{"formula": "alpha-B", "sg": "R-3m", "case": "+1.2% biaxial strain in the (0001) plane", "experiment": "unstrained B (beta-rhombohedral, R-3m): electronic permittivity = 8.4 (polycrystal, short-wavelength side of the 21 um absorption band); unstrained B (phase not stated): refractive index = 3.4", "xc": "r2SCAN", "lowest zone-center optical phonon frequency (negative if imaginary) [cm-1]": 484.0, "mean clamped-ion dielectric constant": 8.989, "directionally averaged long-wavelength refractive index": 2.998, "birefringence n∥ − n⊥ relative to the optic axis": -0.433}
{"formula": "Sn3GeSi2", "sg": "Imm2", "xc": "HISS", "atomic volume [A^3/atom]": 27.1}
{"formula": "delta-Pd₂Al₃", "sg": "P3̄m1, no. 164", "case": "-1% biaxial strain parallel to (112̄0)", "xc": "EAM (force field)", "energy difference ΔE with respect to the unstrained lattice [meV/atom]": -6.164, "⟨σ∥⟩ (tension positive) [GPa]": 2.715}
{"formula": "Si₂Se₃S", "sg": "Fmm2, no. 42", "xc": "LDA", "remark": "doubtful: it includes the strain energy of another functional's geometry", "E_f [eV per atom]": 0.10}
{"formula": "Fe2AlGe", "sg": "Fm-3m", "xc": "PBEsol+SOC", "density of states N(E) averaged over approximately EF ± 0.2 eV [states/eV per atom]": 0.861, "largest on-site spin moment [Bohr magnetons]": 0.121, "largest absolute orbital contribution to an atom's magnetic moment [Bohr magnetons]": 0.008}
{"formula": "Sr3AsCl3", "sg": "Pm-3m", "xc": "LDA", "direction-averaged hole mass mh (harmonic mean) [m_e]": 0.323}
{"formula": "Sc₄La₃BiO₁₂", "sg": "P1, no. 1", "xc": "r2SCAN", "remark": "without LO-TO splitting", "highest Γ-point phonon frequency [cm-1]": 694}
{"formula": "Y₂HfNbSi₂", "sg": "P4̄m2, no. 115", "xc": "PET-OMat-S (machine-learned potential)", "E_f [eV per atom]": -0.65}
{"formula": "kesterite Cu2CdGeS4", "sg": "I-4", "xc": "PET-OMat-S (machine-learned potential)", "incompressibility [GPa]": 68}
{"formula": "HfCoZn", "sg": "Cmcm, no. 63", "case": "+1.5% [100] uniaxial strain", "xc": "r2SCAN", "lowest zone-center optical phonon frequency (negative if imaginary) [cm-1]": 118.4}
{"formula": "SrBeSbH", "sg": "P3m1, no. 156", "case": "+1.5% [0001] uniaxial strain", "xc": "PET-MAD-S 1.6 (machine-learned potential)", "remark": "without LO-TO splitting", "highest Γ-point phonon frequency [cm-1]": 1494}
{"formula": "ZrHf₂B₆", "sg": "P6/mmm, no. 191", "xc": "LDA", "density of states N(E) averaged over approximately EF ± 0.2 eV [states/eV per atom]": 0.082}
{"formula": "tetragonal PbTiO₃", "xc": "PBEsol", "computed E_gap [eV]": 1.69}
{"formula": "NiPdAg₂O₄", "sg": "P2/m, no. 10", "case": "+1% biaxial strain parallel to (001)", "xc": "PET-MAD-S 1.6 (machine-learned potential)", "lowest zone-center optical phonon frequency (negative if imaginary) [cm-1]": -94.05}
{"formula": "PtNi₂Si₂", "sg": "P4/mbm, no. 127", "xc": "r2SCAN+rVV10", "density of states N(E) averaged over approximately EF ± 0.2 eV [states/eV per atom]": 0.150}
{"formula": "TaNb₃Mo₄", "sg": "Pmmm, no. 47", "xc": "HISS", "atomic volume [A^3/atom]": 16.4}